Calculated properties

## Nb4C3 in R-3m
r²SCAN results
remark: doubtful
c-axis lattice parameter: 30.49 Å
experiment: a = 3.14, c = 30.1 Å (laitakarite type)